First-principles data

formula	symmetry	method	lowest optical phonon at the zone centre (negative if imaginary) [cm⁻¹]
Sc3Bi2	R-3m	PET-OMat-S (machine-learned potential)	37.49